Simulation summary

CoNi3AgCd3 (P4mm) | PET-OMat-S (machine-learned potential) | compression modulus: 93 GPa
ZnS (P6₃/mmc) | MACE-MPA-0+D3(BJ) (machine-learned potential) | total energy with respect to the P3m1 structure: 250.7 meV per atom
LiInS₂ (P3m1) | MACE-MPA-0 (machine-learned potential) | formation energy from the elements: -0.86 eV per atom
Al₂NP (P3m1) | PET-OMat-S (machine-learned potential) | arithmetic mean of the Voigt and Reuss shear moduli: 59.95 GPa | Young's modulus (Voigt–Reuss–Hill average): 152.7 GPa | elastic constant C11: 183.4 GPa | elastic constant C12: 61.15 GPa | elastic constant C13: 72.43 GPa | elastic constant C33: 245.7 GPa